Calculated properties

a Si dangling bond (backed by two Si and one O) with added NH2 near the interface of SiO2 on Si0.75Ge0.25(001) strained to Si, 0.8 Å into the Si0.75Ge0.25 from interface 2 by HSE06 hybrid DFT (remark: one site in one model; the site was built around H, so may be tight; a lower structure may be missing; its depth differs with its charge; not checked against measurements) => NH2 binding energy (positive = bound) vs. the free radical, charge state 0 before and after 3.03 eV, Eb (positive = bound) vs. free NH2 radical, EF = E_VBM of Si0.75Ge0.25 2.72 eV, energy to remove the bound NH2 as a free radical, with EF at mid-gap of Si0.75Ge0.25 3.03 eV, ΔEb (positive if bound) relative to a free NH2 radical for EF = E_CBM(Si0.75Ge0.25) 3.03 eV
Si(001)/Si4O5N2 interface, Si dangling bond (backed by three Si, a centre of the Pb family) with added NH2 near the interface, z = 0.9 Å into Si, with z = 0 at interface 1 by HISS (remark: one site in one model; the site was built around H, so may be tight; a lower structure may be missing; not checked against measurements) => NH2 binding energy (positive = bound) vs. the free radical, charge state 0 before and after 2.45 eV, Eb(NH2) relative to the isolated NH2 radical, Eb > 0 if bound, EF = EV of Si 2.45 eV, Eb (>0 bound, free NH2 radical reference) at midgap EF of Si 2.45 eV, ΔEb (positive if bound) vs. free •NH2, EF = Ec of Si 2.45 eV